Calculated properties

compound; symmetry; system; method; remark; result
P42/nmc tetragonal Hf0.5Zr0.5O2, La on 6.25% of cation sites, compensating O vacancies on 1.56% of O sites; -; lattice-matched to the polar phase's (001) plane under -2% biaxial strain, own minimum-energy orientation, cation disorder from a single Hf15Zr15La2O63 SQS; DFT-LDA; not checked against measurements; "minimum pseudocubic lattice parameter 4.922 Å; pseudocubic lattice parameter b_pc, with a_pc ≤ b_pc ≤ c_pc 5.101 Å; long-axis lattice parameter of the pseudocubic cell 5.121 Å"
SiCl3I* → SiCl2I* + Cl* on Ru/Si-terminated RuSi(110) with the CsCl structure; -; -; harmonic transition-state theory on optB88-vdW//rev-vdW-DF2; "the same calculation in rev-vdW-DF2 missed its lab check on barriers; only an estimate, as no saddle converged"; "log10 k_fwd (s⁻¹) at 200 °C 11.2; log10 k_fwd (s⁻¹) at 300 °C 11.5; log10 k_fwd (s⁻¹) at 400 °C 11.7; log10(k_rev/s⁻¹) at 300 °C, per site at unit coverages 1.4; log10 of the reactive sticking coefficient at 300 °C 0.0"
hafnon (hafnium silicate); -; B dopant on a Si site, charge +1, spin 1, about C2v symmetry, nucleus: Hf with 8 O at 2.07 to 2.46 Å, 2.46 Å from the atom with the most spin; DD-PBE0 on HSE06 geometries; a lower, rearranged state exists; net spin within the atom's Voronoi cell -0.014 electrons
ZrO2; Pca21; Ru on Zr's site; DD-RSH-CAM; -; full width at half maximum of the emission band at 300 K for electron capture at charge 0 0.70 eV
amorphous Ga2O3; -; "O atom (bonded to 4 Ga; 3.16 Å from the defect) at an O vacancy holding one H (charge +1; as H on metal; the missing O was bonded to 3 Ga; nearest metals Ga at 1.7 Å, Ga at 1.9 Å, Ga at 2.1 Å, Ga at 3.3 Å and Ga at 3.4 Å)"; HSE06 on r2SCAN geometries; "such values missed their lab check; a learned potential made the glass"; NQCC C_Q for ¹⁷O 2.70 MHz
adsorbed N2 on Mo(110); -; -; r2SCAN+rVV10//rev-vdW-DF2; the same calculation in rev-vdW-DF2 missed its lab check on binding energies; "harmonic ΔG_ads at 200 °C, 10 Pa -0.64 eV; harmonic ΔG_ads at 300 °C, 10 Pa -0.39 eV; harmonic ΔG_ads at 400 °C, 10 Pa -0.15 eV"
gas-phase ion-pair formation e⁻ + WO(OMe)2 → W(OMe)2⁺ + O⁻ + e⁻; -; -; B2GP-PLYP-D3(BJ)//ωB97X-D3(BJ); not checked against measurements; thermochemical onset at 0 K 12.70 eV
gaseous Ni(OMe); -; name: methoxonickel; ωB97M-V without VV10//ωB97X-D3(BJ); -; dipole moment μ 3.47 D